First-principles data

| Formula | Space group | System | Method | Remark | Result |
|---|---|---|---|---|---|
| RhMn3N | Pm-3m | - | PBE+rVV10L | - | density of states N(E) averaged over approximately EF ± 0.2 eV 1.369 states/eV per atom |
| Zn2Au3 | R-3m | - | PBEsol | doubtful | density of states N(E) averaged over approximately EF ± 0.2 eV 0.291 states/eV per atom |
| GaVCSi | P3m1 | - | PBE | - | density of states N(E) averaged over approximately EF ± 0.2 eV 0.619 states/eV per atom; ⟨vF⟩ 2.744 10⁵ m/s; spin polarization around the Fermi energy 38.86 %; largest atomic spin magnetic moment 0.438 Bohr magnetons |
| Pb2Na3 | C2/m | +4.5% shear, axes [001] and [010] | LDA | doubtful | density of states N(E) averaged over approximately EF ± 0.2 eV 0.303 states/eV per atom |
| ordered HfGe0.5Sn0.5 | P3m1 | - | PBE | - | density of states N(E) averaged over approximately EF ± 0.2 eV 0.835 states/eV per atom; ⟨vF⟩ 4.871 10⁵ m/s |
| ZrTa2Si2Ge | Cmmm | at 15 GPa | r2SCAN | - | density of states N(E) averaged over approximately EF ± 0.2 eV 0.413 states/eV per atom |
| HfZr2CN2 | P3m1 | lattice parameters set to Ti2HfCN2 values | PBEsol | - | density of states N(E) averaged over approximately EF ± 0.2 eV 0.256 states/eV per atom |
| Au | Im-3m | - | WC | - | density of states N(E) averaged over approximately EF ± 0.2 eV 0.274 states/eV per atom; ⟨vF⟩ 14.41 10⁵ m/s |
| OsMgSr2O6 | Fm-3m | +6.75% shear, axes [110] and [001] | PBE | - | density of states N(E) averaged over approximately EF ± 0.2 eV 0.354 states/eV per atom; spin polarization around the Fermi energy 74.97 %; largest atomic spin magnetic moment 1.257 Bohr magnetons |
| Ga3PbCo3Mn | R3 | +2% (0001) biaxial strain | PBE | - | density of states N(E) averaged over approximately EF ± 0.2 eV 0.454 states/eV per atom; spin polarization around the Fermi energy -27.34 %; largest atomic spin magnetic moment 3.501 Bohr magnetons |
| MnP-type iridium monosilicide | - | - | r2SCAN | - | density of states N(E) averaged over approximately EF ± 0.2 eV 0.356 states/eV per atom |
| gallium(III) arsenide (GaAs) | Fm-3m | lattice parameters set to InAs values | PBEsol | - | density of states N(E) averaged over approximately EF ± 0.2 eV 0.721 states/eV per atom; ⟨vF⟩ 8.317 10⁵ m/s |